We ran r2SCAN+rVV10 on the clean (111) facet of Cu (0.88 nm² supercell) and found that its work function Φ is 4.93 eV.

When a free-standing 0.18 nm thick (111) film of Mo (Im-3m) (2 atomic layers) is calculated with DFT (r2SCAN) (remark: this method missed its lab check on elements' work functions; magnetic here, unlike the bulk, perhaps spuriously; counted from a Fermi level inside its gap), the work function is 4.48 eV.

We ran rev-vdW-DF2//r2SCAN+rVV10 on TiN(100), bare before modification, with each of 8.4 N per nm² replaced by 3 F (0.71 nm² surface cell) (remark: a rebuilt layer, which a real surface needn't reach) and found that its work function Φ is 4.80 eV and its modification-induced work function change, ΔΦ is 1.62 eV.

When In adatom on free-standing graphene with a hexavacancy (one six-membered ring missing) whose 6 rim atoms are replaced by O (adsorption site, 66-atom periodic sheet) is calculated with r2SCAN+rVV10, the electron work function at the surface on the atom's side is 3.05 eV.

When CN overlayer on CoAl(110) with both Al and Co exposed (surface cell area 0.91 nm²) is calculated with rev-vdW-DF2, the work function for an areal density of 1.1 adsorbates per nm² is 5.22 eV, the mean net charge per adsorbate from Bader analysis, coverage 1.1 per nm² is -1.13 e, the work function for an areal density of 2.2 adsorbates per nm² is 5.41 eV, the mean net charge per adsorbate from Bader analysis, coverage 2.2 per nm² is -1.12 e, the work function for an areal density of 3.3 adsorbates per nm² is 5.56 eV and the mean net charge per adsorbate from Bader analysis, coverage 3.3 per nm² is -1.11 e.

When CoSi$_2$(111)-Si surface carrying an atomic I adlayer (surface cell area 1.12 nm²) is calculated with rev-vdW-DF2, the work function for an areal density of 0.9 adsorbates per nm² is 5.01 eV, the mean net charge per adsorbate from Bader analysis, coverage 0.9 per nm² is -0.26 e, the work function for an areal density of 1.8 adsorbates per nm² is 4.88 eV, the mean net charge per adsorbate from Bader analysis, coverage 1.8 per nm² is -0.26 e, the work function for an areal density of 2.7 adsorbates per nm² is 4.76 eV and the mean net charge per adsorbate from Bader analysis, coverage 2.7 per nm² is -0.26 e.

When pseudomorphic Ir on bare ZrN(100) (3 monolayers) is calculated with r2SCAN+rVV10, the work function Φ is 4.31 eV, the shortest interfacial bond length to substrate N is 2.05 Å, the Bader charge q per atom, first atomic layer is -0.26 e, the abs(μ$_{spin}$) per atom (Hirshfeld, top layer) is 0.00 μ_B and the first moment of the top layer's d-projected DOS relative to E$_F$ is -2.13 eV.

When Al(CH$_3$)* on Co(0001) (surface cell area 0.85 nm²) is calculated with rev-vdW-DF2, the work function for an areal density of 1.2 adsorbates per nm² is 4.76 eV, the mean net charge per adsorbate from Bader analysis, coverage 1.2 per nm² is 0.98 e, the work function for an areal density of 3.5 adsorbates per nm² is 4.48 eV, the mean net charge per adsorbate from Bader analysis, coverage 3.5 per nm² is 1.02 e, the work function for an areal density of 4.7 adsorbates per nm² is 4.49 eV and the mean net charge per adsorbate from Bader analysis, coverage 4.7 per nm² is 1.04 e.

We ran r2SCAN+rVV10 on a single Bi atom on freestanding graphene containing a 21.8° tilt grain boundary composed of 5-7 rings (adsorption site, 96-atom periodic sheet) and found that its electron work function at the surface on the atom's side is 4.46 eV.

We ran PBEsol on rescaled r2SCAN geometries on a free-standing [100] NW (diameter 0.82 nm) of cubic rhodium aluminide (Pm$\bar{3}$m, no. 221) (12-atom Al$_6$Rh$_6$ repeat unit) (remark: this method missed its lab check on elements' work functions) and found that its work function is 4.29 eV.

We ran PBEsol on rescaled r2SCAN geometries on a free-standing [10$\bar{1}$0] NW (diameter 0.87 nm) of hexagonal osmium (P6$_3$/mmc, no. 194) (periodic cell containing 20 atoms) (remark: this method missed its lab check on elements' work functions) and found that its work function is 4.80 eV.

When a free-standing (111) slab, 1.19 nm thick, of cubic gold (Fm$\bar{3}$m, no. 225) (5 ML thick) is calculated with DFT (r2SCAN) (remark: this method missed its lab check on elements' work functions), the work function is 5.21 eV.